First-principles data

Compound, Space group, System, Functional, Result
Zr2SeTe3, "P-3m1, #164", "freestanding sheet, 1 layer", rVV10, density of states within about 0.2 eV of the Fermi level 0.199 states/eV per atom
ZrTiPd14 intermetallic, "P4/mmm, #123", "neutral titanium on the palladium site (Ti_Pd) (site 3 of 5), 32-atom cell", HISS, density of states within about 0.4 eV of the Fermi level 0.402 states/eV per atom
titanium silicide (Ti2Si), "P6_3/mmc, #194", "(10-10) facet, 7.6 Å film", r²SCAN, mean distance to the nearest neighbour 2.563 Å; distance between the film's outermost nuclei 6.439 Å; shortest distance between two atoms 2.524 Å
C54 TiGe2, Fddd, "(010) surface, 4.3 Å film", r²SCAN, work function 4.71 eV